DFT results

| formula | space group | case | functional | result | experiment |
|---|---|---|---|---|---|
| GaGe2Te | P-3m1 | - | r2SCAN+D4 | calculated density 5.37 g/cm^3; decomposition energy ΔEd (compound minus competing phases) 0 meV atom⁻¹ | - |
| Y2CuSi3 | P6/mmm | - | r²SCAN | calculated density 4.82 g/cm^3; decomposition energy ΔEd (compound minus competing phases) 12 meV atom⁻¹; cohesion energy 5.14 eV/atom; N(EF) 0.31 per eV per atom | - |
| tetragonal Li4FeSb2 | P4/nmm | - | r²SCAN | calculated density 4.13 g/cm^3; decomposition energy ΔEd (compound minus competing phases) 85 meV atom⁻¹; cohesion energy 2.78 eV/atom | - |
| KCu3Se3 | Pm-3n | - | r²SCAN | calculated density 5.01 g/cm^3; decomposition energy ΔEd (compound minus competing phases) 12 meV atom⁻¹; cohesion energy 3.38 eV/atom; N(EF) 0.65 per eV per atom | - |
| tetragonal KZn2Sb2 | I4/mmm | - | r2SCAN+rVV10 | calculated density 5.08 g/cm^3; cohesion energy 2.29 eV/atom; N(EF) 0.20 per eV per atom | - |
| rhombohedral NaZn4As3 | R-3m | - | r²SCAN | calculated density 5.23 g/cm^3; decomposition energy ΔEd (compound minus competing phases) -16 meV atom⁻¹; cohesion energy 2.30 eV/atom | - |
| orthorhombic CuBeF4 | Pnma | - | r2SCAN+rVV10 | calculated density 3.77 g/cm^3; decomposition energy ΔEd (compound minus competing phases) 42 meV atom⁻¹; cohesion energy 4.57 eV/atom | - |
| CaNiGeH | P4/nmm | - | GGA-PBEsol | calculated density 4.87 g/cm^3; N(EF) 0.35 per eV per atom | - |
| NaCa3Be2Si2S2 | R-3m | - | r²SCAN | calculated density 2.25 g/cm^3; decomposition energy ΔEd (compound minus competing phases) 126 meV atom⁻¹; cohesion energy 4.03 eV/atom; N(EF) 0.36 per eV per atom | - |
| orthorhombic YRh2Zn3 | Imma | non-spin-polarized | r²SCAN | calculated density 8.32 g/cm^3; cohesion energy 3.81 eV/atom; N(EF) 0.406 per eV per atom | - |
| orthorhombic perovskite TbRhO3 | - | - | r²SCAN | calculated density 8.98 g/cm^3; decomposition energy ΔEd (compound minus competing phases) -57 meV atom⁻¹ | - |
| ZrSn | Fm-3m | - | r2SCAN+rVV10 | calculated density 7.05 g/cm^3; decomposition energy ΔEd (compound minus competing phases) 189 meV atom⁻¹; cohesion energy 5.14 eV/atom; N(EF) 0.24 per eV per atom | - |
| KNb2ReSe6 | P-6 | - | r2SCAN+rVV10 | calculated density 5.80 g/cm^3; decomposition energy ΔEd (compound minus competing phases) -48 meV atom⁻¹; cohesion energy 4.88 eV/atom | - |
| Ta9O21(PO4) | I-4 | - | r²SCAN | calculated density 7.32 g/cm^3; decomposition energy ΔEd (compound minus competing phases) -10 meV atom⁻¹; cohesion energy 7.22 eV/atom | - |
| hexagonal CsY4Se5 | P-6m2 | - | r2SCAN+rVV10 | calculated density 5.50 g/cm^3; decomposition energy ΔEd (compound minus competing phases) 8 meV atom⁻¹; cohesion energy 5.20 eV/atom; N(EF) 0.24 per eV per atom | - |
| SrO | P-6m2 | - | r²SCAN | calculated density 5.09 g/cm^3; decomposition energy ΔEd (compound minus competing phases) 205 meV atom⁻¹; cohesion energy 5.09 eV/atom | SrO (Fm-3m): density 4.9 g/cm³, cohesive energy 1002 kJ/mol (heats of formation) |